Calculated properties

NiAs-type chromium antimonide / PBE (remark: doubtful: a reported test of magnetic order or of stability may not show what is said of it) / magnetic moment per atom: 1.40 μ_B/atom